Calculated properties

crystal & space group & case & method & result & lab value \\
\hline
tetragonal Al$_2$In$_2$CaSrTe$_8$ & P422, no. 89 & - & DFT-r2SCAN & volume per atom 35 Å3/atom & - \\
trigonal zirconium cobalt nickel silicide (Zr$_3$Co$_2$NiSi$_3$) & P3m1, no. 156 & - & DFT-r2SCAN & density of states N(E) averaged over approximately E$_F$ ± 0.2 eV 0.268 states/eV per atom & - \\
tetragonal calcium manganese phosphide (CaMn$_2$P$_2$) & I4/mmm, no. 139 & -0.5% biaxial strain in the (001) plane & MACE-MPA-0 (machine-learned potential) & strain-induced change in total energy 0.522 meV atom⁻¹; average in-plane stress (σ$_{xx}$ + σ$_{yy}$)/2 (tensile > 0) -1.133 GPa & - \\
monoclinic C$_8$H$_7$SbTe$_2$ & P2$_1$, no. 4 & - & r2SCAN+D3(BJ) & average Te-site bond length (first coordination sphere) 2.127 Å & - \\
tetragonal intermetallic Co$_2$NiAl & P4/mmm, no. 123 & - & DFT-r2SCAN & enthalpy of formation -0.3 eV/atom & - \\
2H-niobium(IV) sulfide & - & started as trigonal prismatic (2H) & HSE06+D3(BJ) & calculated band gap E$_g$ 0.0 eV & band gap 0 eV (2H, a metal, no gap) \\
tetragonal intermetallic LaPt$_2$Al$_2$ & P4/nmm, no. 129 & - & SevenNet-0 (machine-learned potential) & volume per atom 20 Å3/atom & - \\
cubic magnesium vanadium sulfide (MgV$_2$S$_4$) & Fd$\bar{3}$m, no. 227 & spins tetrahedral & DFT-PBEsol & total magnetic moment per atom 0.0 Bohr magnetons per atom & - \\
tetragonal intermetallic V$_{12}$Cu$_3$Ni & I4/mmm, no. 139 & - & DFT-HSE06 & enthalpy of formation 0.0 eV/atom & - \\
rhombohedral silver aluminum silicide (Ag$_9$Al$_5$Si) & R3, no. 146 & - & DFT-PBEsol & calculated band gap E$_g$ 0.0 eV & - \\
rhombohedral intermetallic Pt$_2$NiAl$_4$ & R$\bar{3}$m, no. 166 & - & LAK & enthalpy of formation -0.9 eV/atom & - \\
orthorhombic Sc$_2$SbSe & Pmmn, no. 59 & - & OFR2 & density of states N(E) averaged over approximately E$_F$ ± 0.2 eV 0.465 states/eV per atom & - \\
TaAu6Ag & C2/m & - & SevenNet-l3i5 (machine-learned potential) & volume per atom 18 Å3/atom & - \\
monoclinic Pt$_5$Se$_9$Te & Cm, no. 8 & -3.6% uniaxial strain along [001] & rev-vdW-DF2 & volume per atom 21 Å3/atom & - \\
triclinic Cd$_4$ZnS$_4$Se & P1, no. 1 & -1.5% uniaxial strain along [010], other dimensions held & DFT-HSE06 & calculated minimum direct energy gap 2.141 eV; strain-induced change in total energy 2.057 meV atom⁻¹; σ (uniaxial, tension positive) -1.416 GPa & - \\
monoclinic C$_2$H$_3$AgClN & P2$_1$/m, no. 11 & - & HSE06+D3(BJ) & calculated minimum direct energy gap 4.385 eV; median photon energy of the optical transitions 9.886 eV & - \\
tetragonal Al$_2$CuPt$_2$MnTi$_2$ & P$\bar{4}$m2, no. 115 & - & DFT-PBEsol & cell length a 4.256 Å; cell parameter along the c axis 6.080 Å; volumetric mass density 9.924 g/cc; mean NN distance 2.604 Å & - \\
cubic chromium silver zinc telluride (Cr$_4$AgZnTe$_8$) & F$\bar{4}$3m, no. 216 & - & DFT-PBEsol & compression modulus 61 GPa & - \\
rhombohedral CuSiBiS & R3m, no. 160 & - & DFT-r2SCAN & directional harmonic mean hole mass ⟨1/m$_h$*⟩⁻¹ 0.160 mₑ; median photon energy of the optical transitions 3.294 eV & - \\
hcp indium metal & - & - & DFT-HSE06 & calculated band gap E$_g$ 0.0 eV & In (I4/mmm): band gap 0 eV (a metal, no gap) \\
monoclinic Sr$_2$HgPBi & P2$_1$/m, no. 11 & - & HISS & calculated minimum direct energy gap 0.378 eV; directional harmonic mean hole mass ⟨1/m$_h$*⟩⁻¹ 0.066 mₑ & - \\
rhombohedral sodium manganese chloride (Na$_2$Mn$_3$Cl$_8$) & R$\bar{3}$m, no. 166 & spins parallel & PBEsol+SOC & total magnetic moment per atom 1.2 Bohr magnetons per atom & - \\
tetragonal In$_4$PSb$_3$ & I$\bar{4}$2m, no. 121 & - & AM05 & C$_{44}$ 30.11 GPa; polycrystalline Poisson's ratio ν (Hill average) 0.282; Vickers hardness H$_V$ from an empirical formula 3.522 GPa; longitudinal sound speed in the polycrystalline material 3.764 km s⁻¹; polycrystalline shear wave velocity 2.075 km s⁻¹; elastic-constant Debye temperature T$_D$ 215.1 K & - \\
La6Bi3PS2 & C2/m & - & DFT-HSE06 & enthalpy of formation -1.7 eV/atom & - \\